Simulation summary

PBEsol on r²SCAN+rVV10 geometries predicts that a free-standing (110) film of 4 cation layers cut from tetragonal (P42/nmc) ZrO2 (indexed on a 3.6 × 3.6 × 5.2 Å cell, with 2 H2O taken up on each face per 26 Å² cell) (remark: not checked against measurements) has a formation energy relative to monoclinic P21/c bulk and gas-phase H2O at 0 K of -42.2 meV per cation and a total energy of the corresponding bulk phase relative to the bulk m-phase (P21/c) of 78.7 meV per cation.

r²SCAN on r²SCAN+rVV10 geometries predicts that a free-standing (100) film of 6 cation layers cut from monoclinic (P21/c) Hf0.5Zr0.5O2 (Hf and Zr in alternate planes, with 4 H2O taken up on each face per 27 Å² cell) (remark: not checked against measurements) has a formation energy relative to monoclinic P21/c bulk and gas-phase H2O at 0 K of -248.0 meV per cation.

PBEsol on r²SCAN+rVV10 geometries predicts that a vacuum-separated HfO2 (100) slab containing 6 cation planes and constructed from the non-centrosymmetric orthorhombic structure (space group Pca2_1) (polar axis: c, adsorbed H2O: 3 per face, cell area: 25 Å²) (remark: not checked against measurements) has a formation energy relative to monoclinic P21/c bulk and gas-phase H2O at 0 K of -94.9 meV per cation and a total energy of the corresponding bulk phase relative to the bulk m-phase (P21/c) of 60.0 meV per cation.